Crystal & Symmetry & Case & Theory & Result \\
\hline
V$_{8}$Ga$_{2}$PbSi & I4/mmm, no. 139 & - & MS-PBEl & density of states within about 0.4 eV of the Fermi energy 0.731 states/eV per atom; ΔH$_{mix}$ relative to V$_{4}$GaPb (P4/mmm) and V$_{4}$GaSi (P4/mmm) 46.04 meV/atom \\
Cs$_{2}$Ag$_{2}$TiS$_{4}$ & P4$_{2}$/mcm, no. 132 & Sb at the Ti position (SbTi), 1 of 4 replaced & r2SCAN meta-GGA & energy of substitution 5.47 eV \\